Calculated properties

ZnInPSe [R3m], temperature: 300, mass of: Se, mass: 32.1 / Boltzmann equation in r²SCAN, with Se's mass set to 32.1 / orientation-averaged phonon thermal conductivity at 300 K from the Boltzmann transport equation using r²SCAN and a modified mass for one element 23.78 W/(m·K) / r2SCAN Boltzmann-transport lattice thermal conductivity κ$_l$ along the best-conducting direction at 300 K after mass substitution on one element 24.14 W/(m·K) / lattice thermal conductivity along the least conductive direction at 300 K (BTE, r2SCAN, one element's atomic mass modified) 23.60 W/(m·K) / ratio of maximum to minimum directional lattice thermal conductivity at 300 K from the Boltzmann transport equation with r2SCAN and an altered atomic mass for one element 1.02 / κ$_{lat}$ (avg., isotopically pure, 300 K, r2SCAN-BTE, mass of one element modified) 24.40 W/(m·K) / average phonon linewidth-to-frequency ratio at 300 K from the r2SCAN Boltzmann transport equation with the mass of one element modified 1.57 %
YIr$_2$O$_6$ [P$\bar{3}$1m] / r²SCAN / net spin moment 0.00 μ_B/atom
PKU-5 (Al4B6O15), (02-21) surface / r²SCAN / γ$_{surf}$ 1.20 J m-2
AlSiCN [P3m1], temperature: 300 / Boltzmann equation in the hybrid HSE06 / orientationally averaged κ$_{ph}$ at T = 300 K from the BTE with HSE06 force constants 313.57 W/(m·K) / LTC in the most thermally resistive direction at 300 K from the phonon Boltzmann equation at the HSE06 level 240.46 W/(m·K) / lattice thermal conductivity anisotropy ratio κ$_{max}$/κ$_{min}$ at 300 K (BTE, HSE06) 1.46 / HSE06-BTE average phonon linewidth normalized by frequency at 300 K 0.20 % / HSE06 BTE fraction of phonon thermal conductivity arising from intermode tunneling at 300 K 0.00 %
L21 Ir$_2$MnGa / r²SCAN / E$_f$ -0.50 eV/atom
Mg$_2$Sn$_2$AsP$_3$ [C2] / an optimally tuned hybrid (PBE-based, with a spin-orbit correction) / calculated band gap indirectness (E$_{dir}$ − E$_g$) from the optimally tuned hybrid 0.00 eV
AgZn2InTe4 [I-42m] / r²SCANh / electronic part of the relative permittivity (ε$_{el}$) 7.98 / lowest optical phonon frequency ω$_{opt}$(Γ) 44 cm-1 / highest optical phonon frequency for q → 0 including the nonanalytic term 193 cm-1
Ti$_3$SnN$_2$ [P6$_3$/mmc] / PBEsol with the coupling to phonons / γ 17.20 mJ/(mol K²)
TiCuSiAs [P4/nmm] / GGA-PBEsol / E$_f$ -0.55 eV/atom
Mn$_3$Fe [Immm] / r²SCAN / modulus of rigidity 76 GPa / E-modulus 178 GPa
Ca$_2$CdP$_2$ (130) surface [Cmc2$_1$] / r²SCAN / γ$_{surf}$ 0.77 J m-2
MgZnSnO$_4$ [Imma] / r²SCAN / E$_f$ -2.13 eV/atom
chalcopyrite CdSnAs2 [I-42d] / r²SCAN+rVV10 / K$_0$ 58 GPa
LiMgAg$_3$ (11$\bar{3}$) surface [P2$_1$/m] / r²SCAN / γ$_{surf}$ 0.90 J m-2
CdGaPS [R3m] / r²SCAN+rVV10 with independent particles and HSE06's gap, at 589 nm / birefringence at 589 nm (if below the direct band gap) 0.066 / sub-direct-gap refractive index n(589 nm) 2.93
pseudobrookite-type Al$_2$TiO$_5$ / r²SCAN, of the electrons alone, at long wavelengths / birefringence Δn 0.099 / refractive index 1.962; vs measured: refractive index 2.06 (at 589 nm, greatest principal value)